DFT results

We ran PET-MAD-S 1.6 (machine-learned potential) on Al2InN5Sc2 [R-3m] and found that its VRH shear modulus G is 151.6 GPa, its VRH-averaged elastic modulus E is 370.2 GPa, its elastic tensor component C11 is 438.8 GPa, its elastic tensor component C12 is 130.4 GPa, its elastic tensor component C13 is 89.43 GPa and its elastic tensor component C33 is 492.2 GPa.

We ran PET-OMAD-S (machine-learned potential) on AlN4Sc3 [Cmmm] and found that its VRH shear modulus G is 156.1 GPa, its VRH-averaged elastic modulus E is 375.5 GPa, its polycrystalline Poisson's ratio ν (Hill average) is 0.203, its aggregate compressional wave velocity V_P is 9.852 km/s, its transverse elastic wave velocity in the polycrystal is 6.015 km/s and its Debye temperature from elastic constants is 903.6 K.

We ran SevenNet-0 (machine-learned potential) on Ag2CoCu [P4/mmm] and found that its VRH shear modulus G is 26.42 GPa, its VRH-averaged elastic modulus E is 72.80 GPa, its elastic tensor component C11 is 168.1 GPa, its elastic tensor component C12 is 54.02 GPa, its elastic tensor component C13 is 83.86 GPa and its elastic tensor component C33 is 117.1 GPa.

We ran PET-OMat-S (machine-learned potential) on CCuMgNi2 [P4/mmm] and found that its VRH shear modulus G is 61.17 GPa, its VRH-averaged elastic modulus E is 162.8 GPa, its elastic tensor component C11 is 321.0 GPa, its elastic tensor component C12 is 105.2 GPa, its elastic tensor component C13 is 81.44 GPa and its elastic tensor component C33 is 275.4 GPa.